We ran TM on tetragonal Sc2Pt3CuSi4 [P-4m2, #115] and found that its average DOS within approximately ±0.4 eV of the Fermi level is 0.452 states/eV per atom.

When neutral W_{i} in hexagonal ZrWN2 [P-6m2, #187] (32-atom simulation cell, with respect to the elemental phases) is calculated with DFT (PBEsol), the formation enthalpy is 4.14 eV.

We ran r2SCAN meta-GGA on Ag_{Al} in hexagonal Ti3Al [P63/mmc, #194] (1/6 substitution) and found that its a is 5.742 Å, its c lattice constant is 4.662 Å, its mean distance between the dopant and its 12 nearest neighbours is 2.889 Å and its lattice volume change on a per-atom basis is 0.458 %.

When Co_{Ag} in trigonal AgAlS2 [P3m1, #156] (dopant: Co, 11.1%) is calculated with r2SCAN+rVV10, the total spin moment per cell is 2 Bohr magnetons and the largest local magnetic moment (spin contribution) is 1.833 Bohr magnetons.